Compound & Space group & System & Functional & Result \\
\hline
Ta$_2$NbMoCo$_8$ & No. 156 & uniaxial [0001] strain of -0.8% & GGA-PBE & volume 12.6 Å³/atom \\
PdAuSn$_8$ & No. 21 & biaxially strained by +2% in the (001) plane & GGA-PBEsol & mean in-plane stress, positive in tension 1.906 GPa \\